Computed values

formula; case; method; remark; result
defect complex of an oxygen vacancy and an added hydrogen atom near the a-HfO2/a-InGaZn4O7 heterointerface; in the amorphous InGaZn4O7, 0.6 Å away from interface 1; HISS; "one site in one model; one charge is only metastable; the passivant doesn't stay bonded at the defect; a nearby site is lower; a lower state of another sort isn't counted; includes a wider rearrangement of the stack; its depth differs with its charge; the same calculation in HSE06 missed its lab check"; thermodynamic charge-state transition energy (+3/+2) measured from the valence band top of amorphous InGaZn4O7 5.87 eV
missing O atom near the interface of amorphous Al2O3 with amorphous InGaZn4O7; 0.4 Å from interface 2 in a-Al2O3, coordinated by 2 Al and 1 In; TASK; "one site in one model; a nearby site is lower; a lower state of another sort isn't counted; includes a wider rearrangement of the stack; not converged with the cell's size; an unsure charge correction; a lower structure may be missing; the same calculation in HSE06 missed its lab check"; thermodynamic charge-state transition energy (+2/0) measured from the valence band top of amorphous InGaZn4O7 1.89 eV